{"formula": "vacant Si site with added H near the interface between amorphous SiO₂ and the amorphous InGaZnO₄ beneath it", "case": "1.8 Å into the amorphous SiO2 from interface 1", "xc": "r2SCAN meta-GGA", "remark": "one site in one model; includes a wider rearrangement of the stack; an unsure charge correction; the passivant doesn't stay bonded at the defect; the defect moves or rebonds away from this site; not checked against measurements", "H binding energy relative to interstitial H 4.1 Å into a-SiO₂, positive if bound, EF at the CBM of a-InGaZnO₄ [eV]": 2.52}